First-principles data

| formula | system | theory | remark | result |
|---|---|---|---|---|
| Si(CH3)(OH)2–OSiH3 + H3PO4 (aqueous Si–O cleavage, low-k organosilicate cluster model) | 4 further explicit waters, etchant at 1 mol/L, associative path | LC-ωPBE-D3(BJ)/SMD//B3LYP-D4 | this method missed its lab check | Gibbs free energy of activation ΔG‡ at 25 °C for the greatest climb from the reactants or any previously reached minimum 74.9 kJ/mol; log₁₀(k_TST/s⁻¹) per bond (25 °C, [etchant] = 1 M) -0.3 |
| the aqueous cleavage of the Si-Si bond of SiH(SiH3)2-SiH3 (a cluster model of silicon) by OH⁻ | 1 further explicit water, etchant at 1 mol/L, associative path | LC-ωPBE-D3(BJ)/SMD//B3LYP-D4 | this method missed its lab check; with so few waters the barrier may be far off | Gibbs free energy of activation ΔG‡ at 25 °C for the greatest climb from the reactants or any previously reached minimum 40.9 kJ/mol; log₁₀(k_TST/s⁻¹) per bond (25 °C, [etchant] = 1 M) 5.6 |
| wet-etch step in which aqueous HF2⁻ breaks the Mo-O bond of the MoO3 cluster model MoO2(OH)-OMoO2OH | no further explicit waters, etchant at 1 mol/L, an alternative to the lowest path found, a path on which the metal first binds the new group | PBE0-D3(BJ)/SMD//B3LYP-D4 | this method missed its lab check; the metal has fewer neighbors than in many solids, so may react far more easily than its film; the metal may hold too few waters; with so few waters the barrier may be far off; ωB97M-V's barriers on metals are below measured ones; forms with a further bridge, which can be much lower, were left out | Gibbs free energy of activation ΔG‡ at 25 °C for the greatest climb from the reactants or any previously reached minimum 27.3 kJ/mol |
| cleavage of the Sn–O bond by HCl in water for the Sn(OH)F2-OSn(OH)3 cluster model of SnO2 | 3 further explicit waters, etchant at 1 mol/L, its parts already together, a path on which the metal first binds the new group | PBE0-D3(BJ)/SMD//B3LYP-D4 | this method missed its lab check; the metal has fewer neighbors than in many solids, so may react far more easily than its film; the metal may hold too few waters; ωB97M-V's barriers on metals are below measured ones; forms with a further bridge, which can be much lower, were left out | Gibbs free energy of activation ΔG‡ at 25 °C for the greatest climb from the reactants or any previously reached minimum 55.8 kJ/mol; base-10 logarithm of the per-bond Eyring rate in s⁻¹ at 25 °C and a pre-associated etchant concentration of 1 mol L⁻¹ 3.0 |
| Si-Si bond-breaking attack of OH⁻(aq) on the Si(SiH3)F2-SiH3 cluster model of silicon | 1 further explicit water, etchant at 1 mol/L, an alternative to the lowest path found, associative path | LC-ωPBE-D3(BJ)/SMD//B3LYP-D4 | this method missed its lab check; rough, as a constrained structure stands in for a saddle; with so few waters the barrier may be far off | Gibbs free energy of activation ΔG‡ at 25 °C for the greatest climb from the reactants or any previously reached minimum 58.3 kJ/mol |
| Ge-Si bond oxidation in an aqueous medium with HO2⁻ as the oxidant (SiGe represented by a GeH(SiH3)(OH)-SiH3 cluster) | 3 further explicit waters, etchant at 1 mol/L, multistep oxidation | r²SCAN-D4/SMD//B3LYP-D4 | this method missed its lab check; ωB97M-V's barriers for Ge and SiGe are far above those from measured etch rates | Δ‡G at 25 °C (greatest increase from the reactants or any preceding local minimum, counting those off the path) 21.8 kJ/mol |
| Si–O bond-breaking reaction of the HF2⁻ anion with the silylated oxide or low-κ film model cluster SiH(CH3)2-OSiH3 in water | 3 further explicit waters, etchant at 1 mol/L, associative path | LC-ωPBE-D3(BJ)/SMD//B3LYP-D4 | this method missed its lab check | Gibbs free energy of activation ΔG‡ at 25 °C for the greatest climb from the reactants or any previously reached minimum 82.6 kJ/mol; log₁₀(k_TST/s⁻¹) per bond (25 °C, [etchant] = 1 M) -1.7 |
| NH3-promoted aqueous-phase hydrolysis of the In-P linkage in the In(OH)2(H2O)-PH2 cluster representing InP | 3 further explicit waters, etchant at 1 mol/L, hydrolysis | LC-ωPBE-D3(BJ)/SMD//B3LYP-D4 | this method missed its lab check; the metal has fewer neighbors than in many solids, so may react far more easily than its film; the metal may hold too few waters; ωB97M-V's barriers on metals are below measured ones | Δ‡G at 25 °C (greatest increase from the reactants or any preceding local minimum, counting those off the path) 85.5 kJ/mol; log₁₀(k_TST/s⁻¹) per bond (25 °C, [etchant] = 1 M) -2.2 |
| the aqueous oxidation of the Si-H bond of SiH(SiH3)F-H (a cluster model of silicon) by H2O2 | 3 further explicit waters, etchant at 1 mol/L, multistep oxidation | LC-ωPBE-D3(BJ)/SMD//B3LYP-D4 | this method missed its lab check | Gibbs free energy of activation ΔG‡ at 25 °C for the greatest climb from the reactants or any previously reached minimum 130.6 kJ/mol; log₁₀(k_TST/s⁻¹) per bond (25 °C, [etchant] = 1 M) -10.1 |
| the aqueous cleavage of the Si-O bond of SiF-O at a corner of the prism Si6O9, on the edge between its two triangles, whose other corners bear H (a cluster model of SiO2) by water (helped by H3PO4) | 3 further explicit waters, etchant at 1 mol/L, associative path | PBE0-D3(BJ)/SMD//B3LYP-D4 | this method missed its lab check | Gibbs free energy of activation ΔG‡ at 25 °C for the greatest climb from the reactants or any previously reached minimum 63.7 kJ/mol; log₁₀(k_TST/s⁻¹) per bond (25 °C, [etchant] = 1 M) 1.6 |
| Ge-Ge bond cleavage by HF in the germanium cluster model GeH2(GeH3)-GeH3 in water | 6 further explicit waters, etchant at 1 mol/L, direct path with no adduct | r²SCAN-D4/SMD//B3LYP-D4 | this method missed its lab check; ωB97M-V's barriers for Ge and SiGe are far above those from measured etch rates | Gibbs free energy of activation ΔG‡ at 25 °C for the greatest climb from the reactants or any previously reached minimum 152.4 kJ/mol; log₁₀(k_TST/s⁻¹) per bond (25 °C, [etchant] = 1 M) -13.9 |
| aqueous-phase reaction in which H2O2 oxidizes the Si-H bond of a SiH(GeH3)(OH)-H cluster used to model SiGe | 3 further explicit waters, etchant at 1 mol/L, multistep oxidation | ωB97M-V/C-PCM//B3LYP-D4 | this method missed its lab check | Gibbs free energy of activation ΔG‡ at 25 °C for the greatest climb from the reactants or any previously reached minimum 133.7 kJ/mol; log₁₀(k_TST/s⁻¹) per bond (25 °C, [etchant] = 1 M) -10.6 |
| cleavage of the Ge–Si bond by HF in water for the Ge(SiH3)(OH)2-SiH3 cluster model of SiGe | 4 further explicit waters, etchant at 1 mol/L, an alternative to the lowest path found, associative path | LC-ωPBE-D3(BJ)/SMD//B3LYP-D4 | this method missed its lab check; ωB97M-V's barriers for Ge and SiGe are far above those from measured etch rates | Gibbs free energy of activation ΔG‡ at 25 °C for the greatest climb from the reactants or any previously reached minimum 164.8 kJ/mol |
| HF/H3O⁺-mediated aqueous Si-O bond scission in SiH(CH3)2-OSiH3, modelling a silylated oxide or a low-k film | 3 further explicit waters, etchant at 1 mol/L, its parts already together, direct path with no adduct | LC-ωPBE-D3(BJ)/SMD//B3LYP-D4 | this method missed its lab check | Gibbs free energy of activation ΔG‡ at 25 °C for the greatest climb from the reactants or any previously reached minimum 71.5 kJ/mol; base-10 logarithm of the per-bond Eyring rate in s⁻¹ at 25 °C and a pre-associated etchant concentration of 1 mol L⁻¹ 0.3 |
| aqueous cleavage of the Si-Si bond of SiF-Si at a corner of a ten-atom cage cut from silicon and capped with H, as on a (111) face (a cluster model of silicon) by acid hydrolysis with H3O⁺ | 3 further explicit waters, etchant at 1 mol/L, an alternative to the lowest path found, direct path with no adduct | ωB97M-V/C-PCM//B3LYP-D4 | this method missed its lab check; a structure keeps a stray imaginary mode; probably too high, as the hydronium must stay beside the bond | Gibbs free energy of activation ΔG‡ at 25 °C for the greatest climb from the reactants or any previously reached minimum 184.6 kJ/mol |
| the aqueous cleavage of the Si-Si bond of SiH(OH)-Si on an edge of a ten-atom cage cut from silicon and capped with H, as on a (100) face (a cluster model of silicon) by acid hydrolysis with H3O⁺ | 3 further explicit waters, etchant at 1 mol/L, direct path with no adduct | r²SCAN-D4/SMD//B3LYP-D4 | this method missed its lab check; probably too high, as the hydronium must stay beside the bond | Gibbs free energy of activation ΔG‡ at 25 °C for the greatest climb from the reactants or any previously reached minimum 133.0 kJ/mol; log₁₀(k_TST/s⁻¹) per bond (25 °C, [etchant] = 1 M) -10.5 |
| aqueous cleavage of the Si-O bond of Si(OH)3-OH by F⁻ with NH4⁺ | 3 further explicit waters, etchant at 1 mol/L, its parts already together, an alternative to the lowest path found, associative path | PBE0-D3(BJ)/SMD//B3LYP-D4 | this method missed its lab check; a structure keeps a stray imaginary mode | Gibbs free energy of activation ΔG‡ at 25 °C for the greatest climb from the reactants or any previously reached minimum 55.4 kJ/mol |
| neutral aqueous hydrolysis of Si(CH3)2(NH2)–NHSiH3 (a cluster mimicking SiCN) at the Si–N bond | 3 further explicit waters, in pure water, associative path | PBE0-D3(BJ)/SMD//B3LYP-D4 | this method missed its lab check; rough, as its top isn't a saddle; ωB97M-V's Si-N barriers are far below those from measured etch rates | Gibbs free energy of activation ΔG‡ at 25 °C for the greatest climb from the reactants or any previously reached minimum 79.5 kJ/mol; base-10 logarithm of the per-bond Eyring rate (s⁻¹) in neat water at 25 °C -1.1 |
| the aqueous cleavage of the Si-O bond of Si(OH)3-OAs(OH)2 (a cluster model of arsenic-doped oxide) by H2PO4⁻ | 3 further explicit waters, etchant at 1 mol/L, associative path | ωB97M-V/C-PCM//B3LYP-D4 | this method missed its lab check | Gibbs free energy of activation ΔG‡ at 25 °C for the greatest climb from the reactants or any previously reached minimum 55.3 kJ/mol; log₁₀(k_TST/s⁻¹) per bond (25 °C, [etchant] = 1 M) 3.1 |
| wet-etch step in which aqueous HF2⁻ breaks the Si-O bond of the SiO2 cluster model SiF3-OSi(OH)3 | 6 further explicit waters, etchant at 1 mol/L, an alternative to the lowest path found, associative path | PBE0-D3(BJ)/SMD//B3LYP-D4 | this method missed its lab check; rough, as a constrained structure stands in for a saddle | Gibbs free energy of activation ΔG‡ at 25 °C for the greatest climb from the reactants or any previously reached minimum 36.0 kJ/mol |
| Si(OH)3-NHSiH3 + H2O reaction in aqueous solution (Si–N cleavage, silicon nitride cluster model) | no further explicit waters, etchant at 1 mol/L, an alternative to the lowest path found, associative path | PBE0-D3(BJ)/SMD//B3LYP-D4 | this method missed its lab check; ωB97M-V's Si-N barriers are far below those from measured etch rates | Gibbs free energy of activation ΔG‡ at 25 °C for the greatest climb from the reactants or any previously reached minimum 123.5 kJ/mol |
| aqueous-phase scission of the Si-C linkage by OH⁻ in the Si(OH)3-CH3 cluster representing an organosilicate low-κ dielectric | no further explicit waters, etchant at 1 mol/L, associative path | ωB97M-V/SMD//B3LYP-D4 | this method missed its lab check; B3LYP-D4 and ωB97M-V disagree, so the saddle may be misplaced; with so few waters the barrier may be far off | Gibbs free energy of activation ΔG‡ at 25 °C for the greatest climb from the reactants or any previously reached minimum 111.3 kJ/mol; log₁₀(k_TST/s⁻¹) per bond (25 °C, [etchant] = 1 M) -6.7; log10 of the dilute-limit bimolecular TST rate constant per bond in M⁻¹ s⁻¹ at 25 °C 0.7 |
| Si-Ge bond oxidation in an aqueous medium with HO2⁻ as the oxidant (SiGe represented by a SiH2F-GeH3 cluster) | 3 further explicit waters, etchant at 1 mol/L, an alternative to the lowest path found, multistep oxidation | r²SCAN-D4/SMD//B3LYP-D4 | this method missed its lab check; rough, as a constrained structure stands in for a saddle; ωB97M-V's barriers for Ge and SiGe are far above those from measured etch rates | Gibbs free energy of activation ΔG‡ at 25 °C for the greatest climb from the reactants or any previously reached minimum 34.7 kJ/mol |
| aqueous cleavage of the Ge-Ge bond of GeH2-Ge on an edge of a ten-atom cage cut from germanium and capped with H, as on a (100) face (a cluster model of germanium) by HF | 3 further explicit waters, etchant at 1 mol/L, an alternative to the lowest path found, direct path with no adduct | PBE0-D3(BJ)/SMD//B3LYP-D4 | this method missed its lab check; ωB97M-V's barriers for Ge and SiGe are far above those from measured etch rates | Gibbs free energy of activation ΔG‡ at 25 °C for the greatest climb from the reactants or any previously reached minimum 170.6 kJ/mol |
| cleavage of the Hf–O bond by H3PO4 in water for the HfF3-OHf(OH)3 cluster model of HfO2 | 3 further explicit waters, etchant at 1 mol/L, a path on which the metal first binds the new group | r²SCAN-D4/SMD//B3LYP-D4 | this method missed its lab check; the metal has fewer neighbors than in many solids, so may react far more easily than its film; the metal may hold too few waters; ωB97M-V's barriers on metals are below measured ones; forms with a further bridge, which can be much lower, were left out | Gibbs free energy of activation ΔG‡ at 25 °C for the greatest climb from the reactants or any previously reached minimum 44.9 kJ/mol; log₁₀(k_TST/s⁻¹) per bond (25 °C, [etchant] = 1 M) 4.9 |
| oxidation of the Ge–Si bond in GeH(OH)2-SiH3 (a cluster model of SiGe) by aqueous H2O2 in the presence of NH3 | 3 further explicit waters, etchant at 1 mol/L, its parts already together, multistep oxidation | LC-ωPBE-D3(BJ)/SMD//B3LYP-D4 | this method missed its lab check; ωB97M-V's barriers for Ge and SiGe are far above those from measured etch rates | Gibbs free energy of activation ΔG‡ at 25 °C for the greatest climb from the reactants or any previously reached minimum 82.0 kJ/mol; base-10 logarithm of the per-bond Eyring rate in s⁻¹ at 25 °C and a pre-associated etchant concentration of 1 mol L⁻¹ -1.6 |
| breaking of the Si-O bond in SiF3-OH with H2PO4⁻ as the aqueous etching species | 3 further explicit waters, etchant at 1 mol/L, associative path | PBE0-D3(BJ)/SMD//B3LYP-D4 | this method missed its lab check | Gibbs free energy of activation ΔG‡ at 25 °C for the greatest climb from the reactants or any previously reached minimum 43.1 kJ/mol; log₁₀(k_TST/s⁻¹) per bond (25 °C, [etchant] = 1 M) 5.2 |
| the aqueous cleavage of the Ge-Si bond of Ge(SiH3)3-SiH3 (a cluster model of SiGe) by acid hydrolysis with H3O⁺ | 3 further explicit waters, etchant at 1 mol/L, an alternative to the lowest path found, direct path with no adduct | r²SCAN-D4/SMD//B3LYP-D4 | this method missed its lab check; ωB97M-V's barriers for Ge and SiGe are far above those from measured etch rates | Gibbs free energy of activation ΔG‡ at 25 °C for the greatest climb from the reactants or any previously reached minimum 203.4 kJ/mol |
| aqueous cleavage of the Si-Si bond of SiH(OSiH3)(SiH3)-SiH3 (a cluster model of silicon's native oxide) by HF with H3O⁺ | 3 further explicit waters, etchant at 1 mol/L, its parts already together, direct path with no adduct | ωB97M-V/SMD//B3LYP-D4 | this method missed its lab check | Gibbs free energy of activation ΔG‡ at 25 °C for the greatest climb from the reactants or any previously reached minimum 126.7 kJ/mol; base-10 logarithm of the per-bond Eyring rate in s⁻¹ at 25 °C and a pre-associated etchant concentration of 1 mol L⁻¹ -9.4 |
| the aqueous cleavage of the Ti-O bond of TiF3-OTi(OH)3 (a cluster model of TiO2) by acid hydrolysis with H3O⁺ | 3 further explicit waters, etchant at 1 mol/L, hydrolysis | ωB97M-V/C-PCM//B3LYP-D4 | this method missed its lab check; the metal has fewer neighbors than in many solids, so may react far more easily than its film; the metal may hold too few waters; ωB97M-V's barriers on metals are below measured ones; forms with a further bridge, which can be much lower, were left out | Gibbs free energy of activation ΔG‡ at 25 °C for the greatest climb from the reactants or any previously reached minimum 72.1 kJ/mol; log₁₀(k_TST/s⁻¹) per bond (25 °C, [etchant] = 1 M) 0.2 |
| the aqueous cleavage of the Si-O bond of SiH3-OH by water | 3 further explicit waters, in pure water, associative path | DLPNO-CCSD(T)/CBS//B3LYP-D4 plus ωB97M-V/SMD solvation | this method missed its lab check | Gibbs free energy of activation ΔG‡ at 25 °C for the greatest climb from the reactants or any previously reached minimum 108.4 kJ/mol; base-10 logarithm of the per-bond Eyring rate (s⁻¹) in neat water at 25 °C -6.2 |
| neutral aqueous hydrolysis of ScF2(H2O)–NHSc(OH)2(H2O) (a cluster mimicking ScN) at the Sc–N bond | 3 further explicit waters, in pure water, hydrolysis | ωB97M-V/C-PCM//B3LYP-D4 | this method missed its lab check; the metal has fewer neighbors than in many solids, so may react far more easily than its film; the metal may hold too few waters; ωB97M-V's barriers on metals are below measured ones; forms with a further bridge, which can be much lower, were left out | Gibbs free energy of activation ΔG‡ at 25 °C for the greatest climb from the reactants or any previously reached minimum 41.0 kJ/mol; base-10 logarithm of the per-bond Eyring rate (s⁻¹) in neat water at 25 °C 5.6 |